At the r²SCAN+rVV10 on r²SCAN geometries level, an extra Ir atom in amorphous GeSe2 (charge 0, mean over cells' lowest sites) (remark: not checked against measurements; a learned potential made the glass; the guest binds to a flaw of the glass in some cells) shows a solution energy (against bulk Ir) of -0.43 eV and a solution energy (against a free Ir atom) of -8.01 eV.
According to B2GP-PLYP-D3(BJ)//ωB97X-D3(BJ), the gas-phase dissociation ScCp2(SiH3) → ScCp2 + SiH3 (remark: not checked against measurements) has a bond dissociation energy at 0 K of 2.61 eV.
At the ωB97M-V/SMD//B3LYP-D4 level, the intermediate in the aqueous oxidation of the Si-Si bond of SiH(NH2)2-SiH3 (a cluster model of silicon-rich nitride) by peracetic acid (3 further explicit waters, etchant at 1 mol/L, multistep oxidation; at this point: adduct) shows a Si-Si Wiberg bond order (bond to the leaving group) of 0.92, an intrinsic atomic orbital charge on the central Si of 1.10 e, an intrinsic atomic orbital charge on the leaving Si of 0.31 e and a Si-O Wiberg bond order (new bond) of 0.47.
According to HSE06, C in place of O in a stack of (001) monoclinic HfO2 between (001) Ti3AlC electrodes (monoclinic HfO2 region, 9.2 Å away from the last atomic plane of the electrode at interface 1, bonded to 3×Hf, 7.5×10¹³ cm⁻²) (remark: one site in one model; run without spin) has a charge state at the electrode's Fermi level of -2 e, a number of Bader electrons that the electrode gains from the defect of -0.26, a length of the C atom's shortest bond, to Hf of 2.090 Å and a Bader charge of the C atom of -1.98 e.
At the LDA level, cubic zinc-blende ZnO with Si substituted on 2.08% of the cation sites and 2.08% of the cation sites left vacant for charge compensation (fully relaxed, single Zn46SiO48 SQS) (remark: not checked against measurements) shows a lattice constant a of 4.484 Å.
At the r²SCAN level, a Ti-for-Ga substitution adjacent to a C-for-O substitution in monoclinic Ga2O3 (charge -1, on the O site with 4 Ga at 1.87 to 2.07 Å and the Ga site with 6 O at 1.94 to 2.07 Å, atom: Ti with 5 O at 1.91 to 2.22 Å and 1 C at 1.93 Å, part of the defect) shows a Bader charge of Ti (ground state) of 2.16 e.
According to HSE06 on r²SCAN geometries, a Ga atom (bonded to 5 O; 2.45 Å from the defect) at interstitial H (charge +1; as a hydroxyl; nearest metals Zn at 2.4 Å, Ga at 2.4 Å, Ga at 2.6 Å, Zn at 2.6 Å and Ga at 2.8 Å) in amorphous gallium zinc oxide with an atomic Ga:Zn ratio of 2:1 (remark: such values missed their lab check; a learned potential made the glass; includes a lasting rearrangement of the glass) has a quadrupole coupling C_Q of ⁷¹Ga of 6.1 MHz.
At the rev-vdW-DF2//r²SCAN+rVV10 level, the etch step Cl2(g) → Cl (on a further H) + Cl (on the site's own Ge and its neighbour Ge), with the surface's Ge-Ge (the named bond) and Ge-Ge and Ge-H parted, which frees HCl (the first reaction of Cl2 near the Ge-Ge back bond of (*Ge)(*GeH)GeCl2; once the site has reacted with 1 HCl) on Ge(110), with one H on each top Ge atom (1.36 nm² cell) (remark: not checked against measurements) shows an adsorption energy before reaction (negative if bound) of -0.30 eV and a reaction energy (from the separated reactants to the product) of -1.68 eV.
At the HSE06 on r²SCAN+rVV10 geometries level, P42/nmc-phase Hf0.5Zr0.5O2 whose cation sites are 3.12% Al and whose anion sites are 1.56% H (fully relaxed, single Zr16Hf15AlO63H SQS) (remark: not checked against measurements) shows a highest filled level relative to the polar Pca21 phase's (aligned at the anions) of -0.12 eV and a lowest empty level relative to the polar Pca21 phase's (aligned at the anions) of 0.13 eV.
According to RPBE//rev-vdW-DF2, N2H4* → NH2NH* + H* on acac-precovered Mo(321) (1.8 acac/nm²) (1.67 nm² cell, acac: acetylacetonate) (remark: not checked against measurements; the layer has a lower arrangement that the search missed) has a reaction energy (each species adsorbed separately) of -0.61 eV.
According to rev-vdW-DF2, the reaction SiHCl3* → SiHCl2* + Cl* on Si-terminated tetragonal WSi2(112) precovered with 14.5 Si per nm² (1.24 nm² cell) (remark: this method missed its lab check on clean surfaces' barriers; an adsorbed state may be short-lived; the search may have missed a lower arrangement of the layer; the saddle is mainly another motion than the bond's breaking) has an activation barrier from the adsorbed reactant of 0.38 eV.
At the HSE06 ΔSCF on r²SCAN geometries level, a Te monovacancy adjacent to an As-for-Te substitution in zinc-blende CdTe (F-43m, #216) (charge +1, atom: Te with 4 Cd at 2.76 to 2.88 Å, 4.7 Å from the defect) (remark: such values missed their lab check, which had only other elements) shows a core-level Te 3d binding-energy shift (relative to the perfect crystal) of 0.43 eV.
At the PW6B95-D3(BJ)//ωB97X-D3(BJ) level, the reactant complex of the gas-phase abstraction Ru(dmbd)(CO)3 + Br → Ru(CH3C(CH2)C(CH2)CH2)(CO)3 + HBr (doublet; dmbd: 2,3-dimethylbutadiene) (remark: not checked against measurements) shows an enthalpy at 298 K relative to the separated reactants of -88.8 kJ/mol.
At the DD-r²SCAN level, a Ge-for-Ti substitution in anatase TiO2 (total magnetization (μB): 1 for q = +1, 0 for q = 0) (remark: such values missed their lab check) shows an effective phonon energy (charge +1, along the +1/0 configuration coordinate) of 39 meV, a relaxation energy (charge 0, from the geometry of charge +1) of 1.51 eV, a Huang Rhys factor (charge 0, from the geometry of charge +1) of 30, an effective phonon energy (charge 0, along the +1/0 configuration coordinate) of 47 meV and an emission width at 0 K (electron capture at charge +1) of 0.65 eV.
At the binary-encounter-Bethe (BEB) theory on G0W0 levels//ωB97X-D3(BJ) level, gaseous Ga(OMe) (name: methoxogallium) (remark: this method missed its lab check) shows a peak total electron-impact ionization cross section of 8.32 Å².
At the r²SCAN + Kubo-Greenwood on PBEsol geometries level, randomly distributed Mg_Ru substitutional defects in hexagonal Ru (P6_3/mmc, #194) (defect-to-lattice-site ratio 3.1:100, frozen ions, orientationally averaged) shows a residual resistivity of 19.2 μΩ cm and a residual resistivity per defect concentration of 6.1 μΩ cm per % of sites.